Computed values

RbMnZnAs2 (Pnma) | r²SCAN | largest atomic moment 3.84 μB | magnetisation 0.00 T | size of the spin polarisation at Fermi level 0.00 % | lead of parallel spins over the best other order -8 meV per magnetic atom
triclinic Tl₄Y₇UCl₂₈ (P1, #1) | r2SCAN+rVV10 (remark: the magnetic order is undecided) | largest atomic moment 2.66 μB | magnetisation 0.03 T | lead of parallel spins over the best other order 0.0 meV per magnetic atom
tetragonal Mn₅Co₈Ir₂Si₅ (I4/m, #87) | r²SCAN | largest atomic moment 3.23 μB | magnetisation 1.27 T | size of the spin polarisation at Fermi level 100 % | lead of parallel spins over the best other order 103 meV per magnetic atom
epsilon-FeSi | r²SCAN (remark: the magnetic order is undecided) | largest atomic moment 1.51 μB | magnetisation 0.00 T | size of the spin polarisation at Fermi level 0.00 % | lead of parallel spins over the best other order -3 meV per magnetic atom; vs experimental value: FeSi (phase not stated): saturation moment per atom 0.1 μB (5 K, disordered alloy, per Fe atom, magnetisation measurements)
rhombohedral CoIr (R3̄m, #166) | r²SCAN | largest atomic moment 2.07 μB | magnetisation 0.00 T | size of the spin polarisation at Fermi level 0.00 % | lead of parallel spins over the best other order -19.6 meV per magnetic atom
monoclinic BiV₂O₄ (Cc, #9) | r²SCAN (remark: the magnetic order is undecided) | largest atomic moment 0.82 μB | magnetisation 0.23 T | size of the spin polarisation at Fermi level 84 % | lead of parallel spins over the best other order 0.0 meV per magnetic atom
tetragonal BaLa₂Cu₂O₇ (I4/mmm, #139) | r²SCAN | largest atomic moment 0.69 μB | magnetisation 0.00 T | lead of parallel spins over the best other order -73 meV per magnetic atom
cubic Cu₃Ru₄O₁₂ (Im3̄, #204) | r2SCAN+U | largest atomic moment 1.22 μB | magnetisation 0.41 T | size of the spin polarisation at Fermi level 100 %